compound  symmetry  system  method  remark  relaxation volume of the defect with charge +2, electron chemical potential at the VBM [Å3]  relaxation volume for q = +2, EF at the CBM [Å3]  strain derivative of the defect formation energy, dE_f/dε, for biaxial tension in the (001) plane, q = +2, EF at the VBM [meV/%]  strain derivative of the defect formation energy under uniaxial tension along [100], charge state +2, Fermi level at the VBM [meV/%]
4H-SiC  P63mc  Se on C's site, in its lowest form at each charge  HSE06  not checked against measurements  13.0  13.8  -415  -164